First-principles data

| Compound | Case | Functional | Result |
|---|---|---|---|
| gaseous Hf(OMe)4(OMe2) | - | PBE0-D3(BJ) | shortest center-to-ligand Hf-O distance 1.914 Å; upper end of the range of central Hf to ligand O distances 2.390 Å; intrinsic atomic orbital charge on the central Hf 1.58 e; net Bader charge on the Hf center 2.71 e |
| gaseous Hf(OMe)4(CO)⁺ | doublet, cation of: carbonyltetramethoxohafnium | ωB97X-D3(BJ) | shortest distance from the central hafnium atom to a ligand oxygen atom 1.912 Å; center-to-ligand d_max(Hf–O) 2.240 Å; centre-to-ligand Hf–C distance 2.504 Å; smallest ∠(C–Hf–O) 87 deg; ∠(C–Hf–O)_max 178 deg; smallest angle between two Hf–O bonds at the same Hf atom 91 deg |
| gaseous [Hf(OMe)4]2 | - | PBE0-D3(BJ) | shortest center-to-ligand Hf-O distance 1.927 Å; upper end of the range of central Hf to ligand O distances 2.195 Å; intrinsic atomic orbital charge on the central Hf 1.58 e; net Bader charge on the Hf center 2.71 e; d(M···M), M = central atom 3.532 Å |